Task: estimate the a mean-field microkinetic model on RPBE//rev-vdW-DF2 (worse than guessing on published processes) result for thermal ALD of Ru on Ru(0001) from [RuCl2(CO)3]2, then CH3CH2I, then H2 (doses: 10 Pa for 2 s then 100 Pa for 10 s then 100 Pa for 10 s, with 5 s purges) (remark: this model missed its lab check; the model has no sink for the precursor's carbon, so any that stays limits growth).
Answer: lowest temperature of the ALD window (scanned from 50 to 400 °C) 100 °C

Task: estimate the a mean-field microkinetic model on rev-vdW-DF2 (worse than guessing on published processes) result for thermal Ir ALD on Ir(111) using (MeCp)Ir(COD) followed by O2 and then H2 (doses: 10 Pa for 2 s then 100 Pa for 10 s then 100 Pa for 10 s, with 5 s purges, cod: 1,5-cyclooctadiene) (remark: this model missed its lab check; the model has no sink for the precursor's carbon, so any that stays limits growth; rests on which adsorbates are assumed to crowd each other; the precursor may go on decomposing, so the real window may end far lower; the film may be impure).
Answer: lowest temperature of the ALD window (scanned from 50 to 400 °C) 275 °C